NaLiO [P63/mmc, #194], neutral lithium vacancy, 24-atom host supercell, chemical potentials taken from the elemental phases
functional: PBE
E_f: 2.9 eV

GeSi2N4 [P21/m, #11], neutral nitrogen vacancy (site 2 of 4), 28-atom host supercell, chemical potentials taken from the elemental phases
functional: AM05
remark: doubtful: it includes the strain energy of another functional's geometry
E_f: 3.4 eV

Ge7C [P-3m1, #164], neutral germanium vacancy (site 5 of 7), Ge-rich limit, 48-atom supercell
functional: TPSS
remark: doubtful: it includes the strain energy of another functional's geometry
E_f: 0.8 eV

wurtzite CdS [P63mc, #186], neutral cadmium interstitial, S-rich limit, 36-atom supercell
functional: LDA
remark: doubtful: it includes the strain energy of another functional's geometry
E_f: 3.2 eV

ordered W0.5Mo0.5Si2 [Cmmm, #65], neutral molybdenum vacancy, 36-atom host supercell, chemical potentials taken from the elemental phases
functional: PBE
E_f: 3.5 eV

B20 CoGe, neutral germanium antisite on the cobalt site, Co-rich limit, 32-atom supercell
functional: PET-OMat-S (machine-learned potential)
E_f: 3.4 eV

Sn3GeSi2 [P3m1, #156], neutral germanium antisite on the silicon site (next to 4 Sn), 24-atom host supercell, chemical potentials taken from the elemental phases
functional: SevenNet-0 (machine-learned potential)
E_f: -0.3 eV

SC16 GaAs [Pa-3], neutral As vacancy, 32-atom cell, As-rich
functional: PET-OMAD-S (machine-learned potential)
E_f: 2.1 eV

LaYAl2O6 [R32, #155], neutral lanthanum vacancy, 40-atom host supercell, chemical potentials taken from the elemental phases
functional: PBE
E_f: 12.4 eV

Li3Ag [Fm-3m, #225], neutral hydrogen interstitial defect, Ag-rich limit, 32-atom supercell
functional: PET-OMAD-S (machine-learned potential)
E_f: -0.2 eV

Ta2VOs [Fm-3m], neutral Ta vacancy, 32-atom cell, from the pure elements
functional: PBE
E_f: 4.4 eV

MgIrAl2 [Fm-3m], neutral Ir vacancy, 32-atom cell, from the pure elements
functional: r2SCAN+rVV10
remark: doubtful: it includes the strain energy of another functional's geometry
E_f: 1.2 eV

Al2AsSb [P1], neutral Al vacancy (site 5 of 6), 24-atom cell, from the pure elements
functional: LDA
remark: doubtful: it includes the strain energy of another functional's geometry
E_f: 2.8 eV

AgHF2 [R-3m, #166], neutral fluorine vacancy, 52-atom host supercell, chemical potentials taken from the elemental phases
functional: r2SCAN
remark: doubtful: it includes the strain energy of another functional's geometry
E_f: 4.3 eV

ordered W0.5Mo0.5S2 [P-6m2, #187], neutral tungsten vacancy, 24-atom host supercell, chemical potentials taken from the elemental phases
functional: PBE+D3(BJ)
E_f: 6.4 eV

KLaTi2O6 [P4/mmm], neutral O vacancy (site 3 of 3), 40-atom cell, from the pure elements
functional: vdW-DF
remark: doubtful: it includes the strain energy of another functional's geometry
E_f: 6.4 eV